First-principles data

We ran r2SCAN+rVV10 on P63/mmc Tl(10-10) on Im-3m Ta(110), fit 4 and found that its ideal work of separation is 2.22 J/m2, its minimum atom–atom distance between film and substrate is 3.00 Å and its work function of Tl minus that of Ta is -1.34 eV.

We ran r2SCAN+rVV10 on Rb₂PtS₂(011)/hexagonal MoTe₂(0001) and found that its ideal work of separation is 0.357 J/m2, its minimum atom–atom distance between film and substrate is 3.64 Å and its potential step due to the interface dipole is -1.48 eV.

We ran r2SCAN+rVV10 on I-42d SiO2(110) on Aea2 Si2CN4(100) and found that its ideal work of separation is 1.01 J/m2, its minimum atom–atom distance between film and substrate is 1.62 Å and its potential step due to the interface dipole is 0.260 eV.

We ran r2SCAN+rVV10 on MgSiAs₂(001)/SrO(100) and found that its ideal work of separation is 0.411 J/m2, its minimum atom–atom distance between film and substrate is 1.98 Å and its potential step due to the interface dipole is 1.77 eV.

We ran r2SCAN+rVV10 on Pa-3 RuTe2(100) on P-4m2 HgCdTe2(001) [zincblende (100)] and found that its ideal work of separation is 0.662 J/m2, its minimum atom–atom distance between film and substrate is 2.76 Å and its potential step due to the interface dipole is 0.150 eV.

We ran r2SCAN+rVV10 on PtCoO₂(011̄2)/AlB₂(101̄1) and found that its ideal work of separation is 2.38 J/m2, its minimum atom–atom distance between film and substrate is 1.47 Å and its work function of PtCoO₂ minus that of AlB₂ is 0.670 eV.

We ran r2SCAN+rVV10 on Ag₂BaGeS₄(110)/CuGaS₂(110) and found that its ideal work of separation is 0.732 J/m2, its minimum atom–atom distance between film and substrate is 2.33 Å and its potential step due to the interface dipole is -0.821 eV.

When V(100)/HfSi₂(001), coincidence cell 4 is calculated with r2SCAN+rVV10, the ideal work of separation is 4.24 J/m2, the minimum atom–atom distance between film and substrate is 2.39 Å and the work function of V minus that of HfSi₂ is -0.609 eV.